crystal, system, method, remark, "q(EF = E_VBM), a-In3GaZn2O8 [e]", thermodynamically stable charge state for EF at the a-In3GaZn2O8 CBM [e]
O interstitial near the amorphous Al2O3/amorphous In3GaZn2O8 interface, "distance to interface 1 = 1.3 Å, in a-Al2O3, CN(O) = 2 at q = +2, CN(Al) = 3 at q = -2", DFT-r2SCAN, one site in one model; shallow levels aren't counted; includes a wider rearrangement of the stack; the defect moves or rebonds away from this site; its depth differs with its charge, 1, -2